Simulation summary

Within rev-vdW-DF2, the dissociation of adsorbed HCOOH into adsorbed CHOH and O on Rh(211) at an EtCp precoverage of 1.7 nm⁻² (1.78 nm² cell) (remark: this method missed its lab check on clean surfaces' barriers; any barrier to entering the layer is left out) is found to have an energy of the transition state relative to the gas-phase reactant of -0.15 eV.

the surface reaction HCHO_ads → CH2_ads + O_ads on Mo(110) with 1.7 × 10¹⁴ cm⁻² of preadsorbed C6H6 (1.75 nm² cell) was studied in r²SCAN+rVV10//rev-vdW-DF2 (remark: the same calculation in rev-vdW-DF2 missed its lab check on clean surfaces' barriers; any barrier to entering the layer is left out), where its energy of the transition state relative to the gas-phase reactant equals -2.18 eV.

Within rev-vdW-DF2, the reaction SiH3Cl* → SiH3* + Cl* on Si-terminated NiSi2(111) precovered with 1.7 PF3 per nm² (1.15 nm² cell) (remark: this method missed its lab check on clean surfaces' barriers; any barrier to entering the layer is left out; only an estimate, as no saddle converged) is found to have an energy of the transition state relative to the gas-phase reactant of 0.11 eV.

the reaction Ru(acac)2(CO)2* → Ru(acac)2(CO)* + CO* on Ru(0001) precovered with 5.7 CO per nm² (1.59 nm² cell, acac: acetylacetonate) was studied in r²SCAN+rVV10//rev-vdW-DF2 (remark: the same calculation in rev-vdW-DF2 missed its lab check on clean surfaces' barriers; any barrier to entering the layer is left out), where its energy of the transition state relative to the gas-phase reactant equals -3.29 eV.

cleavage of fluorine from surface-bound SiF3CH3, with SiF2CH3 and F both staying adsorbed, on Mo5Si3(110) terminated by silicon was studied in RPBE//rev-vdW-DF2, where its energy of the transition state relative to the gas-phase reactant equals 1.37 eV.

Within rev-vdW-DF2, SiH2I2* → SiH2I* + I* on CoSi(100) (Co/Si-terminated) with 3.2 nm⁻² of preadsorbed N,N'-dimethylacetamidinate (1.56 nm² cell, Me-amd: N,N'-dimethylacetamidinate) (remark: this method missed its lab check on clean surfaces' barriers; the layer has a lower arrangement that the search missed; the saddle has no imaginary mode on a rigid slab; any barrier to entering the layer is left out; the saddle is mainly another motion than the bond's breaking) is found to have an energy of the transition state relative to the gas-phase reactant of -0.19 eV.

the reaction TaBr5* → TaBr4* + Br* on Si-terminated TaSi2(10-12) precovered with 3.9 N(CH3)2 per nm² (1.53 nm² cell) was studied in RPBE//rev-vdW-DF2 (remark: the surface itself rearranges), where its energy of the transition state relative to the gas-phase reactant equals 1.70 eV.

Within RPBE//rev-vdW-DF2, the reaction Ni(CH2CHCH2)2* → Ni(CH2CHCH2)(CH2CHCH)* + H* on Ni-terminated δ-Ni2Si(100) (axes b < a < c) precovered with 2.9 N(CH3)2 per nm² (1.05 nm² cell) (remark: the layer rearranges into a higher form than its reference, and a lower one may exist) is found to have an energy of the transition state relative to the gas-phase reactant of 1.81 eV.